DFT results

crystal  space group  case  theory  remark  result
K2TiO3  Cmcm, #63  hole-type charge carriers  r2SCAN with spin–orbit coupling  -  S (300 K, doping 1e+18 cm⁻³) 688 μV K⁻¹; S (300 K, doping 1e+19 cm⁻³) 491 μV K⁻¹; S (300 K, doping 1e+20 cm⁻³) 297 μV K⁻¹; S (300 K, doping 1e+21 cm⁻³) 141 μV K⁻¹
CsCa(CO3)F  P-62m  electrons  HSE06 with spin–orbit coupling  -  S (300 K, doping 1e+18 cm⁻³) -417 μV K⁻¹; S (300 K, doping 1e+19 cm⁻³) -225 μV K⁻¹; S (300 K, doping 1e+20 cm⁻³) -75 μV K⁻¹
Ba2SiS4  P2_1/m, #11  n-type conduction  r2SCAN with spin–orbit coupling  -  S (300 K, doping 1e+18 cm⁻³) -556 μV K⁻¹; S (300 K, doping 1e+19 cm⁻³) -360 μV K⁻¹; S (300 K, doping 1e+20 cm⁻³) -183 μV K⁻¹; S (300 K, doping 1e+21 cm⁻³) -58 μV K⁻¹
Ba5Bi2OSe  P4/mmm, #123  hole-type charge carriers  r2SCAN with spin–orbit coupling  The undoped crystal's own electrons and holes change the coefficient by 10 μV/K or more up to 10¹⁸ per cm³ at 600 K and up to 10¹⁹ at 900 K, and the second set's often at heavier doping and lower temperature too. Those values hang on the gap, and on giving electrons and holes the same relaxation time. r2SCAN usually makes a gap too narrow. HSE06 gives these bands a gap of 0.44 eV  S (300 K, doping 1e+18 cm⁻³) 323 μV K⁻¹; S (300 K, doping 1e+19 cm⁻³) 148 μV K⁻¹; S (300 K, doping 1e+20 cm⁻³) 29 μV K⁻¹
Cs2PtCl4  P4/mmm, #123  n-type conduction  HSE06 with spin–orbit coupling  -  S (300 K, doping 1e+18 cm⁻³) -581 μV K⁻¹; S (300 K, doping 1e+19 cm⁻³) -384 μV K⁻¹; S (300 K, doping 1e+20 cm⁻³) -196 μV K⁻¹; S (300 K, doping 1e+21 cm⁻³) -46 μV K⁻¹
orthorhombic SiS2  Ibam  electrons  HSE06 with spin–orbit coupling  -  S (300 K, doping 1e+18 cm⁻³) -539 μV K⁻¹; S (300 K, doping 1e+19 cm⁻³) -342 μV K⁻¹; S (300 K, doping 1e+20 cm⁻³) -158 μV K⁻¹; S (300 K, doping 1e+21 cm⁻³) -39 μV K⁻¹
Ba3GeS5  Pnma  electrons  r2SCAN with spin–orbit coupling  -  S (300 K, doping 1e+18 cm⁻³) -542 μV K⁻¹; S (300 K, doping 1e+19 cm⁻³) -346 μV K⁻¹; S (300 K, doping 1e+20 cm⁻³) -166 μV K⁻¹; S (300 K, doping 1e+21 cm⁻³) -38 μV K⁻¹
BaCu2P2S6  P-1, #2  n-type conduction  r2SCAN with spin–orbit coupling  -  S (300 K, doping 1e+18 cm⁻³) -572 μV K⁻¹; S (300 K, doping 1e+19 cm⁻³) -375 μV K⁻¹; S (300 K, doping 1e+20 cm⁻³) -191 μV K⁻¹; S (300 K, doping 1e+21 cm⁻³) -57 μV K⁻¹
Ca2ZnN2  I4/mmm, #139  n-type conduction  HSE06 with spin–orbit coupling  -  S (300 K, doping 1e+18 cm⁻³) -661 μV K⁻¹; S (300 K, doping 1e+19 cm⁻³) -463 μV K⁻¹; S (300 K, doping 1e+20 cm⁻³) -265 μV K⁻¹; S (300 K, doping 1e+21 cm⁻³) -78 μV K⁻¹
Li3TaO4  P2/c, #13  n-type conduction  HSE06 with spin–orbit coupling  -  S (300 K, doping 1e+18 cm⁻³) -586 μV K⁻¹; S (300 K, doping 1e+19 cm⁻³) -391 μV K⁻¹; S (300 K, doping 1e+20 cm⁻³) -218 μV K⁻¹; S (300 K, doping 1e+21 cm⁻³) -98 μV K⁻¹
SrAgAlF6  P-31c, #163  n-type conduction  HSE06 with spin–orbit coupling  -  S (300 K, doping 1e+18 cm⁻³) -424 μV K⁻¹; S (300 K, doping 1e+19 cm⁻³) -231 μV K⁻¹; S (300 K, doping 1e+20 cm⁻³) -77 μV K⁻¹
CuHg2BS4  I-4, #82  hole-type charge carriers  HSE06 with spin–orbit coupling  -  S (300 K, doping 1e+18 cm⁻³) 558 μV K⁻¹; S (300 K, doping 1e+19 cm⁻³) 362 μV K⁻¹; S (300 K, doping 1e+20 cm⁻³) 194 μV K⁻¹; S (300 K, doping 1e+21 cm⁻³) 98 μV K⁻¹
ordered CaZr0.5Ti0.5GeO5  P-1, #2  hole-type charge carriers  HSE06 with spin–orbit coupling  -  S (300 K, doping 1e+18 cm⁻³) 669 μV K⁻¹; S (300 K, doping 1e+19 cm⁻³) 471 μV K⁻¹; S (300 K, doping 1e+20 cm⁻³) 275 μV K⁻¹; S (300 K, doping 1e+21 cm⁻³) 104 μV K⁻¹
In4GeSb2Te  I-42m  electrons  r2SCAN with spin–orbit coupling  The undoped crystal's own electrons and holes change the coefficient by 10 μV/K or more up to 10¹⁸ per cm³ at 600 K and up to 10¹⁹ at 900 K, and the second set's often at heavier doping and lower temperature too. Those values hang on the gap, and on giving electrons and holes the same relaxation time. r2SCAN usually makes a gap too narrow. HSE06 gives these bands a gap of 0.22 eV  S (300 K, doping 1e+18 cm⁻³) -66 μV K⁻¹; S (300 K, doping 1e+19 cm⁻³) -33 μV K⁻¹
As2Se3  P-3m1, #164  hole-type charge carriers  HSE06 with spin–orbit coupling  -  S (300 K, doping 1e+18 cm⁻³) 581 μV K⁻¹; S (300 K, doping 1e+19 cm⁻³) 384 μV K⁻¹; S (300 K, doping 1e+20 cm⁻³) 198 μV K⁻¹; S (300 K, doping 1e+21 cm⁻³) 65 μV K⁻¹
CsSi(P2O7)F  P2_1, #4  n-type conduction  HSE06 with spin–orbit coupling  -  S (300 K, doping 1e+18 cm⁻³) -411 μV K⁻¹; S (300 K, doping 1e+19 cm⁻³) -220 μV K⁻¹; S (300 K, doping 1e+20 cm⁻³) -72 μV K⁻¹
RhSnTe  P2_1/c, #14  n-type conduction  HSE06 with spin–orbit coupling  -  S (300 K, doping 1e+18 cm⁻³) -497 μV K⁻¹; S (300 K, doping 1e+19 cm⁻³) -313 μV K⁻¹; S (300 K, doping 1e+20 cm⁻³) -167 μV K⁻¹; S (300 K, doping 1e+21 cm⁻³) -57 μV K⁻¹
Sn(PF6)F  P1, #1  n-type conduction  r2SCAN with spin–orbit coupling  -  S (300 K, doping 1e+18 cm⁻³) -568 μV K⁻¹; S (300 K, doping 1e+19 cm⁻³) -371 μV K⁻¹; S (300 K, doping 1e+20 cm⁻³) -184 μV K⁻¹; S (300 K, doping 1e+21 cm⁻³) -57 μV K⁻¹
CuInTeS  I2_12_12_1, #24  hole-type charge carriers  r2SCAN with spin–orbit coupling  The undoped crystal's own electrons and holes change the coefficient by 10 μV/K or more up to 10¹⁸ per cm³ at 300 K, up to 10¹⁹ at 600 K and up to 10²⁰ at 900 K, and the second set's often at heavier doping and lower temperature too. Those values, of which some even have their sign reversed, hang on the gap, and on giving electrons and holes the same relaxation time. r2SCAN usually makes a gap too narrow. HSE06 gives these bands a gap of 0.71 eV  S (300 K, doping 1e+18 cm⁻³) 369 μV K⁻¹; S (300 K, doping 1e+19 cm⁻³) 259 μV K⁻¹; S (300 K, doping 1e+20 cm⁻³) 132 μV K⁻¹; S (300 K, doping 1e+21 cm⁻³) 62 μV K⁻¹
SrAg2GeSe4  I222, #23  hole-type charge carriers  HSE06 with spin–orbit coupling  -  S (300 K, doping 1e+18 cm⁻³) 362 μV K⁻¹; S (300 K, doping 1e+19 cm⁻³) 177 μV K⁻¹; S (300 K, doping 1e+20 cm⁻³) 52 μV K⁻¹
LiMgAs  F-43m  electrons  HSE06 with spin–orbit coupling  -  S (300 K, doping 1e+18 cm⁻³) -437 μV K⁻¹; S (300 K, doping 1e+19 cm⁻³) -244 μV K⁻¹; S (300 K, doping 1e+20 cm⁻³) -86 μV K⁻¹
Be4Si2O7(OH)2  Cmc2_1, #36  n-type conduction  r2SCAN with spin–orbit coupling  -  S (300 K, doping 1e+18 cm⁻³) -410 μV K⁻¹; S (300 K, doping 1e+19 cm⁻³) -219 μV K⁻¹; S (300 K, doping 1e+20 cm⁻³) -72 μV K⁻¹
Zn2P2S6  C2/m  electrons  r2SCAN with spin–orbit coupling  -  S (300 K, doping 1e+18 cm⁻³) -369 μV K⁻¹; S (300 K, doping 1e+19 cm⁻³) -183 μV K⁻¹; S (300 K, doping 1e+20 cm⁻³) -67 μV K⁻¹; S (300 K, doping 1e+21 cm⁻³) -76 μV K⁻¹
CuZn2AlTe4  I-42m, #121  n-type conduction  HSE06 with spin–orbit coupling  -  S (300 K, doping 1e+18 cm⁻³) -251 μV K⁻¹; S (300 K, doping 1e+19 cm⁻³) -116 μV K⁻¹; S (300 K, doping 1e+20 cm⁻³) -80 μV K⁻¹; S (300 K, doping 1e+21 cm⁻³) -53 μV K⁻¹
Sr3Al2O6  I4/mmm, #139  hole-type charge carriers  r2SCAN with spin–orbit coupling  -  S (300 K, doping 1e+18 cm⁻³) 555 μV K⁻¹; S (300 K, doping 1e+19 cm⁻³) 357 μV K⁻¹; S (300 K, doping 1e+20 cm⁻³) 166 μV K⁻¹; S (300 K, doping 1e+21 cm⁻³) 49 μV K⁻¹
Ba2HoSbO6  Fm-3m, #225  hole-type charge carriers  HSE06  -  S (300 K, doping 1e+18 cm⁻³) 744 μV K⁻¹; S (300 K, doping 1e+19 cm⁻³) 545 μV K⁻¹; S (300 K, doping 1e+20 cm⁻³) 348 μV K⁻¹; S (300 K, doping 1e+21 cm⁻³) 161 μV K⁻¹
Li8N2Te  I4_1md, #109  hole-type charge carriers  HSE06 with spin–orbit coupling  -  S (300 K, doping 1e+18 cm⁻³) 573 μV K⁻¹; S (300 K, doping 1e+19 cm⁻³) 377 μV K⁻¹; S (300 K, doping 1e+20 cm⁻³) 197 μV K⁻¹; S (300 K, doping 1e+21 cm⁻³) 62 μV K⁻¹
InBF4  Pmn2_1, #31  n-type conduction  r2SCAN with spin–orbit coupling  -  S (300 K, doping 1e+18 cm⁻³) -564 μV K⁻¹; S (300 K, doping 1e+19 cm⁻³) -370 μV K⁻¹; S (300 K, doping 1e+20 cm⁻³) -194 μV K⁻¹; S (300 K, doping 1e+21 cm⁻³) -66 μV K⁻¹
BaPd(SO4)2  C2/m  electrons  HSE06 with spin–orbit coupling  -  S (300 K, doping 1e+18 cm⁻³) -734 μV K⁻¹; S (300 K, doping 1e+19 cm⁻³) -536 μV K⁻¹; S (300 K, doping 1e+20 cm⁻³) -336 μV K⁻¹; S (300 K, doping 1e+21 cm⁻³) -126 μV K⁻¹
Ta2PtSe7  C2/m, #12  hole-type charge carriers  r2SCAN with spin–orbit coupling  The undoped crystal's own electrons and holes change the coefficient by 10 μV/K or more up to 10²⁰ per cm³ at 300 K, up to 10²¹ at 600 K and up to 10²¹ at 900 K, and the second set's often at heavier doping and lower temperature too. Those values, of which some even have their sign reversed, hang on the overlap, and on giving electrons and holes the same relaxation time. r2SCAN can close a real gap. HSE06 gives these bands no gap  S (300 K, doping 1e+18 cm⁻³) -8 μV K⁻¹; S (300 K, doping 1e+19 cm⁻³) -9 μV K⁻¹; S (300 K, doping 1e+20 cm⁻³) -11 μV K⁻¹; S (300 K, doping 1e+21 cm⁻³) 26 μV K⁻¹
RbYS2  R-3m  electrons  HSE06 with spin–orbit coupling  -  S (300 K, doping 1e+18 cm⁻³) -531 μV K⁻¹; S (300 K, doping 1e+19 cm⁻³) -334 μV K⁻¹; S (300 K, doping 1e+20 cm⁻³) -153 μV K⁻¹; S (300 K, doping 1e+21 cm⁻³) -41 μV K⁻¹
ScVO4  P2/c  electrons  HSE06 with spin–orbit coupling  -  S (300 K, doping 1e+18 cm⁻³) -702 μV K⁻¹; S (300 K, doping 1e+19 cm⁻³) -504 μV K⁻¹; S (300 K, doping 1e+20 cm⁻³) -309 μV K⁻¹; S (300 K, doping 1e+21 cm⁻³) -137 μV K⁻¹